{"formula": "TaHfN", "sg": "P4/nmm, tetragonal", "xc": "PET-OMAD-S (machine-learned potential)", "lowest optical phonon at the zone centre (negative if imaginary) [cm⁻¹]": 65.82}
{"formula": "copper aluminum selenide", "sg": "R3̄m, rhombohedral", "xc": "PBEsol", "lowest optical phonon at the zone centre (negative if imaginary) [cm⁻¹]": 74.30}
{"formula": "beta-Sn", "sg": "I41/amd", "case": "+4.5% biaxial strain in the (001) plane", "xc": "PBE", "lowest optical phonon at the zone centre (negative if imaginary) [cm⁻¹]": 34.47}
{"formula": "Mg3P2", "sg": "P-3m1", "xc": "PBEsol", "lowest optical phonon at the zone centre (negative if imaginary) [cm⁻¹]": 162.2, "mean electronic relative permittivity": 9.302, "mean lattice thermal conductivity at 300 K [W/(m K)]": 3.026, "lattice thermal conductivity across the c axis at 300 K [W/(m K)]": 2.855, "lattice thermal conductivity along the c axis at 300 K [W/(m K)]": 3.368, "mean lattice thermal conductivity at 300 K with a single isotope of each element [W/(m K)]": 3.053}